Simulation summary

Within HSE06-D3//r2SCAN+rVV10, Br2 adsorbed on a free monolayer of MoS2 (coverage 0.72 per nm², intact) (remark: not checked against measurements) is found to have an E$_{ad}$ (negative values indicate attraction to the surface) of -0.46 eV.
Within HSE06-D3//r2SCAN+rVV10, H$_2$O adsorbed on bare tetragonal SrTiO$_3$(001) with TiO$_2$ termination (non-dissociative adsorption, θ = 0.83 nm⁻²) (remark: the real surface's reconstruction is left out) is found to have an E$_{ad}$ (negative values indicate attraction to the surface) of -1.00 eV.
Within RPA@PBEsol//r2SCAN+rVV10, AlCl₃ adsorbed on a bare TiN(100) slab (molecularly adsorbed at 0.86 per nm²) (remark: not checked against measurements; counts from the monomer, though the vapour can be largely dimers) is found to have an E$_{ad}$ (negative values indicate attraction to the surface) of -2.68 eV.
H$_2$Se adsorbed on α-cristobalite SiO$_2$(101) with 4.9 × 10¹⁴ single silanols per cm² (non-dissociative adsorption, θ = 0.61 nm⁻²) was studied in HSE06-D3//r2SCAN+rVV10 (remark: the same calculation in r2SCAN+rVV10 missed its lab check), where its E$_{ad}$ (negative values indicate attraction to the surface) equals -0.46 eV.
Within ωB97M-V//r2SCAN+rVV10, adsorbed C$_2$H$_2$ on clean anatase-TiO$_2$(101) (non-dissociative adsorption, θ = 0.86 nm⁻²) is found to have an E$_{ad}$ (negative values indicate attraction to the surface) of -0.60 eV.
acetic acid adsorbed on bare bixbyite In2O3(111) (non-dissociative adsorption, θ = 0.56 nm⁻²) was studied in ωB97M-V//r2SCAN+rVV10 (remark: at best metastable, as a reacted form is lower in r2SCAN+rVV10), where its E$_{ad}$ (negative values indicate attraction to the surface) equals -1.18 eV.
Within RPBE-D3//r2SCAN+rVV10, Ta(NtBu)(NEt2)3 adsorbed on bare Si(100), with buckled dimers (p(2×2)) (non-dissociative adsorption, θ = 0.42 nm⁻²) (remark: the same calculation in r2SCAN+rVV10 missed its lab check; at best metastable, as a reacted form is lower in r2SCAN+rVV10) is found to have an E$_{ad}$ (negative values indicate attraction to the surface) of -2.65 eV.
N$_2$H$_4$(ads) on Cl-precovered Rh(111) with an Cl areal density of 6.0 × 10^14 cm⁻² (simulation cell of 1.01 nm² in the surface plane) was studied in RPBE//rev-vdW-DF2 (remark: the same calculation in rev-vdW-DF2 missed its lab check on clean surfaces), where its adsorption energy, with more negative values meaning stronger binding equals -0.72 eV and its adsorption energy difference from the bare surface (positive if weaker) equals -0.12 eV.